Computed values

[PBEsol ΔSCF on r²SCAN geometries] monoclinic HfO2(010) between W(110) electrodes, W atom (bonded to 10 W at 2.64 to 3.15 Å and 1 Hf at 3.18 Å; 3.8 Å from the defect's centre; in the electrode's outer plane) at C on O's site (1.4 Å outside the electrode's outer plane) in a stack (remark: atoms' shifts narrowly missed their lab check; one small model of the interface; atoms move off their sites): W 4f7/2 CEBE (zero at EF, scale calibrated to one measured line) = 30.64 eV, W 4f BE shift vs. the mean BE inside the defect-free electrode = -0.45 eV, initial-state (IS) core-level shift ΔEIS of W 4f, with the mean binding energy inside the electrode of the defect-free system taken as zero = -0.30 eV, contribution of final-state effects to the tungsten 4f XPS shift from the mean peak position inside the electrode of the defect-free system = -0.15 eV
[r²SCAN ΔSCF on r²SCAN+rVV10 geometries] pristine tungsten (110) substrate, surface W atom (bonded to 10 W, and to S of the adsorbate; level with the adsorbate-free surface's top heavy atom; one of 4 alike) beside reacted COS (split into CO (on W) and S (on W)), surface concentration Γ = 0.88 nm⁻² (remark: its lab check passed, but had no case like this; other products may be lower): binding energy of the W 4f7/2 photoemission line (zero at the Fermi level, calibrated using one measured line) = 31.29 eV, W 4f7/2 chemical shift referenced to the substrate's own W 4f7/2 line = -0.10 eV, initial-state contribution to the substrate-referenced tungsten 4f7/2 binding-energy shift = 0.03 eV, relaxation contribution to the W 4f7/2 chemical shift with respect to the substrate peak = -0.13 eV
[r²SCAN ΔSCF on r²SCAN+rVV10 geometries] pristine iridium (111) substrate, W atom (in F5W; bonded to 5 F, and to Ir of the surface) of the adsorbed product of the step WF6 → WF5* + F*, surface concentration Γ = 0.98 nm⁻² (remark: its lab check passed, but had no case like this; its calibration, in a metal, may not carry over; the product may have lower forms; less sure for a transition metal in a compound): binding energy of the W 4f7/2 photoemission line (zero at the Fermi level, calibrated using one measured line) = 34.24 eV
[r²SCAN ΔSCF on r²SCAN+rVV10 geometries] α-cristobalite SiO2(101) with 4.9 single silanols per nm², W atom (in Cl3H2NW; bonded to N and 3 Cl, and to 2 O of the surface) of the adsorbed product of the step O-WCl4* + NH3 → O-WCl3(NH2)* + HCl (earlier: WCl5 binds at O-H and loses Cl as HCl), coverage 0.61 per nm² (remark: its lab check passed, but had no case like this; its calibration, in a metal, may not carry over; the product may have lower forms; about the mean of a spin-split line; less sure for a transition metal in a compound): W 4f7/2 binding energy (referenced to the vacuum level of the adsorbate-free surface, calibrated to one measured line) = 40.62 eV
[PBEsol ΔSCF on r²SCAN geometries] orthorhombic Hf0.5Zr0.5O2 MIM structure with W(001) electrodes, W atom (bonded to 1 H at 1.85 Å and 10 W at 2.70 to 3.24 Å; bonded to the added H; 3.1 Å into the electrode from the electrode's outer plane that the polarization points towards) at interstitial H (3.0 Å into the electrode from the electrode's outer plane that the polarization points towards) in a stack (remark: atoms' shifts narrowly missed their lab check; one small model of the interface): W 4f7/2 CEBE (zero at EF, scale calibrated to one measured line) = 31.11 eV, W 4f BE shift vs. the mean BE inside the defect-free electrode = 0.07 eV, initial-state (IS) core-level shift ΔEIS of W 4f, with the mean binding energy inside the electrode of the defect-free system taken as zero = 0.10 eV, contribution of final-state effects to the tungsten 4f XPS shift from the mean peak position inside the electrode of the defect-free system = -0.03 eV
[RPBE ΔSCF on r²SCAN+rVV10 geometries] CoSi2(111) (bare, Si-Co-Si termination), W atom (in Cl2OW; bonded to O and 2 Cl, and to 3 Si and 3 Co of the surface) of reacted WOCl4 (split into Cl2OW (on Co and Si), Cl (on Si) and Cl (on Co and Si)), surface concentration Γ = 0.91 nm⁻² (remark: its lab check passed, but had no case like this; its calibration, in a metal, may not carry over; other products may be lower; less sure for a transition metal in a compound): binding energy of the W 4f7/2 photoemission line (zero at the Fermi level, calibrated using one measured line) = 31.88 eV
[PBEsol ΔSCF on r²SCAN+rVV10 geometries] clean (10-10) surface of GaN, W atom (in F5W; bonded to 5 F, and to N of the surface) of the adsorbed product of the step WF6 → WF5* + F*, surface concentration Γ = 1.01 nm⁻² (remark: its lab check passed, but had no case like this; its calibration, in a metal, may not carry over; the product may have lower forms; less sure, as electrons probably drifted into a level that the hole pulls down; functionals disagree widely; less sure for a transition metal in a compound): W 4f7/2 binding energy (referenced to the vacuum level of the adsorbate-free surface, calibrated to one measured line) = 40.79 eV
[r²SCAN ΔSCF on r²SCAN+rVV10 geometries] clean (110) surface of GaAs, W atom (in F5W; bonded to 5 F, and to As of the surface) of the adsorbed product of the step WF6 → WF5* + F*, surface concentration Γ = 0.74 nm⁻² (remark: its lab check passed, but had no case like this; its calibration, in a metal, may not carry over; the product may have lower forms; less sure, as electrons probably drifted into a level that the hole pulls down; less sure for a transition metal in a compound): W 4f7/2 binding energy (referenced to the vacuum level of the adsorbate-free surface, calibrated to one measured line) = 40.23 eV
[HSE06 ΔSCF on r²SCAN+rVV10 geometries] hydroxylated monoclinic ZrO2(-111) surface (4.5 bridging OH/nm²), W atom (bonded to 6 F, and to 2 O of the surface) of intact adsorbed WF6, surface concentration Γ = 0.75 nm⁻² (remark: its lab check passed, but had no case like this; its calibration, in a metal, may not carry over; a bond of the surface opens; less sure, as electrons probably drifted into a level that the hole pulls down; functionals disagree widely; less sure for a transition metal in a compound): W 4f7/2 binding energy (referenced to the vacuum level of the adsorbate-free surface, calibrated to one measured line) = 42.58 eV